Computed values

With PBEsol, we obtain for Rb4HCl3 in Cmmm (at 2 GPa) a total (electronic + ionic) dielectric constant of 5.4.
With HSE06, we obtain for NbMoNiAl in F-43m a VRH Poisson's ratio of 0.306, an aggregate compressional wave velocity V_P of 6.279 km s⁻¹, a polycrystalline shear wave velocity of 3.322 km s⁻¹ and a Debye temperature Θ_D from the average sound velocity of 452.3 K.